compound  case  functional  remark  shortest O–Mo bond length [Å]  largest bonded O–Mo distance [Å]  length of the O-Hf bond to the adsorbed species [Å]
Mo(110), with half a layer of O in threefold hollows (2×1)  surface O atom (bonded to 3 Mo, and to Hf of the adsorbate; 0.2 Å above the adsorbate-free surface's top heavy atom; one of 2 alike) beside reacted HfCl4 (split into Cl3Hf (on Mo and O) and Cl (on Mo)), coverage 0.89 per nm²  r²SCAN+rVV10  other products may be lower  2.06  2.35  2.00